Computed values

Hg2Zn8S2Te5Se3 [C2]
functional: vdW-DF2
remark: doubtful: it includes the strain energy of another functional's geometry
E_f: -0.55 eV atom⁻¹

ZrRh [Cmcm]
functional: r2SCAN
N(E) within ~0.4 eV of E_F: 0.497 states/eV per atom
VRH shear modulus G: 54.96 GPa
Hill Young's modulus E_H: 149.1 GPa
Hill-averaged Poisson ratio: 0.357
longitudinal sound speed in the polycrystalline material: 5.260 km/s
polycrystalline shear wave velocity: 2.482 km/s

La4HfAs5 [I4], (110)-oriented surface, d_slab = 13.3 Å
functional: MS1
N(E) within ~0.2 eV of E_F: 0.251 states/eV per atom

rock-salt GaTe [Fm-3m]
functional: r2SCAN
unit-cell parameter a: 5.868 Å